- hydrogen interstitial in the subsurface region of Mo(100), 1.3 H/nm², most stable site at depth ≤ 2.15 Å: rev-vdW-DF2 Δz of H from the topmost clean-surface atoms (positive outward) -1.22 Å, H–Mo nearest-neighbour distance 1.78 Å, Bader charge on H -0.48 e